{"compound": "Ge₂STe", "space_group": "Cm, No. 8", "system": "-2.4% uniaxial strain along [100]", "method": "rev-vdW-DF2", "remark": "doubtful", "electron band mass [m_0]": 0.18}
{"compound": "Zn2Hg2S2TeSe", "space_group": "Pm", "method": "Stillinger-Weber (force field)", "bulk modulus B0 [GPa]": 69}
{"compound": "Cd₃HgSTe₃", "space_group": "Imm2, No. 44", "method": "Stillinger-Weber (force field)", "bulk modulus B0 [GPa]": 47}
{"compound": "B₂NP", "space_group": "P3m1, No. 156", "method": "GGA-PBEsol", "mean atomic volume [Å³/atom]": 8.7}
{"compound": "HfMoCN", "space_group": "P3m1, No. 156", "system": "+2.25% shear strain between [11-20] and [0001]", "method": "GGA-PBE", "calculated energy band gap [eV]": 0.00}
{"compound": "GeSi₄C₅", "space_group": "P3m1, No. 156", "system": "on the lattice of SnSi4C5", "method": "GGA-PBEsol", "hole effective mass (harmonic mean over directions) [m_0]": 0.521}
{"compound": "PbZnO₂", "space_group": "P4mm, No. 99", "method": "r2SCAN+rVV10", "electron band mass [m_0]": 0.71}
{"compound": "In₂YAlN₄", "space_group": "Cm, No. 8", "method": "vdW-DF2", "electron band mass [m_0]": 0.16}
{"compound": "SrZrTe6", "system": "sheet, +2.4% biaxial strain in its plane", "method": "GGA-PBE", "remark": "doubtful", "work function [eV]": 3.90}
{"compound": "Ni₅CuAl₆", "space_group": "Cmmm, No. 65", "system": "+2.4% shear strain between [001] and [100]", "method": "r²SCAN", "near-Fermi-level density of states (DOS, window half-width ≈ 0.4 eV) [states/eV per atom]": 0.333}
{"compound": "Sn₂GeSi₅", "space_group": "Cm, No. 8", "method": "PET-MAD-S 1.6 (machine-learned potential)", "remark": "without LO-TO splitting", "ω_max(Γ) [cm-1]": 450}
{"compound": "Pb₂STe", "space_group": "P4/nmm, No. 129", "system": "at 3 GPa", "method": "r²SCAN", "mean atomic volume [Å³/atom]": 29.3}
{"compound": "alpha-MgH2", "space_group": "P42/mnm", "method": "r²SCAN", "low-frequency dielectric constant": 9.3}
{"compound": "NbVN₂", "space_group": "Pmm2, No. 25", "method": "PET-OMat-S (machine-learned potential)", "formation energy per atom [eV per atom]": -1.12}
{"compound": "Co3Ge2Se2", "space_group": "R-3m", "system": "+1.2% uniaxial strain along [0001]", "method": "GGA-PBEsol", "avg. transverse strain εT [%]": -0.323}
{"compound": "Ba3Zr2O7", "space_group": "I4/mmm", "method": "SevenNet-l3i5 (machine-learned potential)", "formation energy per atom [eV per atom]": -3.13}